DFT results

optB88-vdW//rev-vdW-DF2 run on SiH₃OC(CH₃)(CHC(CH₃)(O))* on mixed Ni/Si-terminated NiSi(111) (remark: the same calculation in rev-vdW-DF2 missed its lab check on binding energies; a lower, chelated state may have been missed) finished: harmonic Gibbs free energy of adsorption at 10 Pa and 200 °C = -0.77 eV, harmonic Gibbs free energy of adsorption at 10 Pa and 300 °C = -0.46 eV, harmonic Gibbs free energy of adsorption at 10 Pa and 400 °C = -0.16 eV
DD-PBE0 on HSE06 geometries run on InGaZnO4 (P2/m), vacancy of Zn, Ga and Zn ordered in rows, charge -1, spin 1/2, about Cs symmetry, nucleus: O with 1 Zn at 2.02 Å and 3 In at 2.15 to 2.19 Å, 2.71 Å from the atom with the most spin (remark: this charge is never the stable one; the sign means little, as η is near 1) finished: quadrupolar coupling constant χ of oxygen-17 = 1.08 MHz
r2SCAN+rVV10//rev-vdW-DF2 run on CH3CH2CH2CH3 adsorbed on Si-terminated C54-TiSi2(111) (remark: the same calculation in rev-vdW-DF2 missed its lab check on binding energies) finished: harmonic Gibbs free energy of adsorption at 10 Pa and 200 °C = 0.74 eV, harmonic Gibbs free energy of adsorption at 10 Pa and 300 °C = 0.95 eV, harmonic Gibbs free energy of adsorption at 10 Pa and 400 °C = 1.17 eV
r2SCAN-D4//ωB97X-D3(BJ) run on gas-phase EI fragmentation MoF₂Cl₄ + e⁻ → [MoFCl₄]⁺ + F + 2e⁻ (remark: not checked against measurements) finished: 0 K thermochemical limit for the reaction = 12.35 eV
DFT-PBEsol run on (101) facet of SiO₂ (α-cristobalite) terminated by NH₂ at an areal density of 4.9 nm⁻², band of the C-H stretch of CH2 bonded to C and N (the lower in wavenumber of 2 such; 5 modes per cell) at the reacting site after the step N-H* + Hf(NEtMe)4 → N-Hf(NEtMe)3* + HNEtMe, 1.6 nm² per periodic cell (remark: one of several forms of this termination; the product may have lower forms) finished: mean length of the bonds involved in the stretch = 1.115 Å
optB88-vdW//rev-vdW-DF2 run on adsorbed cyclo[CH₂CH₂CH₂CHCH] on the Si-terminated CoSi₂(111) surface (remark: the same calculation in rev-vdW-DF2 missed its lab check) finished: E_ads (negative if bound) = -0.75 eV, formation energy (reference species: CH₄(g), H₂(g)) = 4.05 eV
HISS run on Ga vacancy near the interface of Al2O3 on GaN(0001), GaN (0001) Ga-face against Al₂O₃, interface 1, 6.1 Å into GaN, site bonded to 4 N (remark: one site in one model; the same calculation in HSE06 missed its lab check) finished: 0/-1 CTL relative to the GaN VBM = 1.79 eV, -1/-2 CTL relative to the GaN VBM = 2.27 eV
r2SCAN-D4//ωB97X-D3(BJ) run on the gas-phase reaction Si(CH3)3(N(CH3)2) + Si(OOH)(OSiH3)3 → Si(CH3)3(OOSi(OSiH3)3) + HN(CH3)2, second reactant: a molecular model of a hydroperoxide; surface modeled: silica (remark: not checked against measurements; part of the path wasn't followed, so the barrier may be higher) finished: enthalpic barrier at 298 K from infinitely separated reactants along the singlet reaction path = -7.8 kJ/mol
transition-state theory on rev-vdW-DF2//r2SCAN+rVV10 run on Si0.5Ge0.5(100)-(2×1), with one H on each dimer atom, etch step (*Ge)2(*GeH)SiF + HF(g) → (*Ge)(*GeH)SiF2 + *GeH (HF breaking the Si-Ge back bond), at the Si that starts bonded to F at 1.61, Ge at 2.38, Ge at 2.39 and Ge at 2.45 Å, whose 2.39 Å bond breaks, 1.22 nm² cell (remark: r2SCAN+rVV10 missed its lab check on barriers; one random arrangement of the alloy) finished: log10 of the reaction rate per free site in s⁻¹ from the gas phase at 1 Torr and 25 °C = -14.1, log10 of the reaction rate per free site in s⁻¹ from the gas phase at 1 Torr and 250 °C = -6.7, log10 of the reaction rate per free site in s⁻¹ from the gas phase at 1 Torr and 600 °C = -2.7, log₁₀ of the surface reaction rate constant k (s⁻¹) from the adsorbed state at 25 °C = -9.9, log₁₀ of the surface reaction rate constant k (s⁻¹) from the adsorbed state at 250 °C = -0.4, log₁₀ of the surface reaction rate constant k (s⁻¹) from the adsorbed state at 600 °C = 4.6
DFT-r2SCAN run on polar orthorhombic (Pca21) ZrO2 with Ga on 6.25% of the cation sites and compensating vacancies on 1.56% of the O sites, (111) film at 0% biaxial strain, one quasi-random Zr30Ga2O63 cell (remark: not checked against measurements) finished: mean static dielectric constant at fixed strain = 28.8, clamped out-of-plane dielectric constant of the film (static) = 30.5, mean optical dielectric constant = 4.96, static dielectric constant for E ∥ a (long axis), clamped cell = 21.5, ε_22(0), electronic plus ionic, at fixed strain = 28.9, static dielectric tensor component ε_33 at fixed strain, with 3 along the polar axis c = 36.2
DFT-r2SCAN run on amorphous 1:1:4 indium-gallium-zinc oxide, O atom (bonded to 1 Ga and 3 Zn; 3.29 Å from the defect) at an O vacancy (charge 0; the missing O was bonded to 1 In, 1 Ga and 1 Zn; nearest metals Ga at 1.4 Å, In at 1.8 Å, Zn at 2.5 Å, In at 3.5 Å and In at 3.5 Å) (remark: such values missed their lab check; a learned potential made the glass) finished: ¹⁷O quadrupolar coupling constant C_Q = -2.23 MHz, quadrupole asymmetry parameter η = 0.14
transition-state theory on optB88-vdW//r2SCAN+rVV10 run on 0.50 ML O/W(110) in the (2×1) phase (3-fold hollow sites), reaction H2 → H* + H* (with one H going to the surface's O), surface cell area 1.13 nm², p = 10 Pa (remark: r2SCAN+rVV10 missed its lab check on barriers; a lower path may exist; with estimated vibrations) finished: log10 of the first-order rate constant for reaction of the adsorbed species, in s⁻¹, at 250 °C = 1.0
DFT-HSE06 run on zinc-blende gallium antimonide, substitutional chromium on the gallium site (Cr_Ga) (remark: an unsure finite-size correction; unreliable, as a larger cell changes the relaxation energy greatly; this method missed its lab check on levels) finished: lattice relaxation energy for electron capture by the 0 charge state = 0.13 eV, mean phonon energy ħω for electron capture at q = 0 = 18 meV
HSE06-D3//r2SCAN+rVV10 run on AlMe2Cl adsorbed on bare rutile GeO2(110), 0.93 intact molecules per nm² (remark: not checked against measurements; depends on the slab's thickness; counts from the monomer, though the vapour can be largely dimers; at best metastable, as a reacted form is lower in r2SCAN+rVV10) finished: adsorption energy E_ads (negative = exothermic) = -2.45 eV
r2SCAN on r2SCAN+rVV10 geometries run on bare RuAl(110), C atom (bonded to 3 H and N; one of 4 alike) of intact adsorbed SiH2(NMe2)2, coverage 1.00 per nm² (remark: at best metastable, as a reacted form is lower) finished: Q_Bader of C (ground state) = 0.30 e, final-state Bader charge of C, including the core-hole charge = -0.80 e, Bader electron gain ΔN of the adsorbate in response to core ionization (overestimates the transferred charge) = 0.50
ωB97X-D3(BJ) run on gaseous Ga(acac)2⁻, singlet, rearranged, anion of: bis(acetylacetonato)gallium finished: zero-point energy correction = 6.105 eV
a collision-limit estimate on ωB97M(2)//PBE0-D3(BJ) run on gas-phase reaction IrCp(cod) → Ir(cod) + Cp, cod: 1,5-cyclooctadiene (remark: not checked against measurements) finished: common logarithm of an upper bound on the high-pressure-limit rate constant in s⁻¹ at 200 °C = -36.1, common logarithm of an upper bound on the high-pressure-limit rate constant in s⁻¹ at 300 °C = -26.2, common logarithm of an upper bound on the high-pressure-limit rate constant in s⁻¹ at 400 °C = -19.2
HISS run on defect complex of Ti_Ga and H near the interface of amorphous Al₂O₃ on amorphous InGaZnO₄, 2.2 Å into the a-InGaZnO₄ from interface 1 (remark: one site in one model; not checked against measurements) finished: E_bind of H (isolated-atom reference, positive = stable against loss of the atom), E_F at the amorphous InGaZnO₄ VBM = 6.12 eV, binding energy E_b referenced to an isolated H atom, positive for a bound state, for the Fermi level at the middle of the amorphous InGaZnO₄ band gap = 4.34 eV, binding energy of H relative to a free H atom (positive if bound), Fermi level at the CBM of amorphous InGaZnO₄ = 2.57 eV
ωB97M-V/SMD//B3LYP-D4 run on oxidation of the Si-Si bond in the silicon cluster model Si(SiH₃)₂(OH)-SiH₃ by H₂O₂ in aqueous solution, no further explicit waters, etchant at 1 mol/L, one-step oxidation (remark: this method missed its lab check; a closed shell was kept, though an open one is lower; probably too high, as this functional overestimates saddles with a long O-O bond) finished: electronic energy of the transition state relative to the separated reactants (2 Si-O bonds form, Si-Si breaks, O-O breaks and H transfer) = 107.7 kJ/mol
non-spin-polarized r2SCAN+rVV10//rev-vdW-DF2 run on dissociation of adsorbed CH₃CH₂CHCH₂ into adsorbed CH₃CHCHCH₂ and H on Rh(211) (remark: the same calculation in rev-vdW-DF2 missed its lab check; these minima needn't be the lowest) finished: forward E_b with the local minimum just ahead of the TS on the path as initial state = 0.036 eV, reverse activation barrier from the local minimum immediately after the transition state = 0.511 eV
r2SCAN+rVV10//rev-vdW-DF2 run on cyclo[CH₂CH₂CH₂CH₂CHCH]* + * → cyclo[CH₂CH₂CH₂CHCHCH]* + H* over Co(0001) (remark: not checked against measurements) finished: Δ_rE for separately adsorbed species = -0.16 eV
DD-RSH-CAM run on YAl₃N₄ (Cm), substitutional tantalum on the aluminum site (Ta_Al), ordered alloy, Wyckoff position 2a, coordinated by 4 N at an average distance of 1.95 Å (remark: spin-orbit coupling matters here, and is left out; less sure for a partly filled d or f shell) finished: (+2/+1) level relative to the valence band maximum = 3.34 eV, (+2/+1) level's depth below the conduction band minimum = 0.93 eV, (+1/0) level relative to the valence band maximum = 3.81 eV, (+1/0) level's depth below the conduction band minimum = 0.46 eV
scalar-relativistic r2SCAN run on an isolated pair of neutral Na and Si atoms, lowest electronic state found, spin-unrestricted finished: number of excess majority-spin electrons at a distance of 1.4 Å = 3, number of excess majority-spin electrons at a distance of 1.5 Å = 3, number of excess majority-spin electrons at a distance of 1.6 Å = 3, number of excess majority-spin electrons at a distance of 1.8 Å = 3, number of excess majority-spin electrons at a distance of 2 Å = 3, number of excess majority-spin electrons at a distance of 2.2 Å = 3
LAK run on interstitial H in a stack with an a-HfO₂ dielectric and Ru(0001) top and bottom electrodes, in the electrode, 3.2 Å from interface 1, 10.5×10¹³ cm⁻² (remark: one site in one model; not checked against measurements) finished: formation energy at the Fermi energy of the electrode, using the H₂ molecule as the chemical potential reference = 0.35 eV